1. BaNdV2O5 [P4/mmm]: MS-B86bl (remark: doubtful) density of states within about 0.2 eV of the Fermi level 0.873 states/eV per atom, spin polarisation near the Fermi level 85.01 %